{"compound": "strontium tin oxide Sr2SnO4", "space_group": "P42/ncm, no. 138", "system": "titanium-on-tin substitution, substituted fraction x = 1/4", "method": "DFT (PBEsol)", "energy of substitution [eV]": -4.52}
{"compound": "Mg5Sc6Al", "space_group": "Cmmm", "system": "Sn substituting for Mg (next to 6 Mg and 8 Sc), 1 in 15", "method": "DFT (PBEsol)", "mean density of states in a window of roughly ±0.4 eV centred on E_F [states/eV per atom]": 0.926}